Computed values

DFT (PBEsol) gives AlIn3Pt2 (No. 65) an average volume per atom of 20.5 Å^3/atom.